Ag in place of one Ni atom 3.8 Å below the Ni-terminated δ-Ni2Si(100) surface, axes b < a < c
functional: BEEF-vdW on rescaled rev-vdW-DF2 geometries
remark: the same calculation in rev-vdW-DF2 missed its lab check on pure metals; the clean slab may be magnetic
formation energy of substitutional Ag on the Ni site, referenced to solid Ag and ferromagnetic solid Ni: 2.10 eV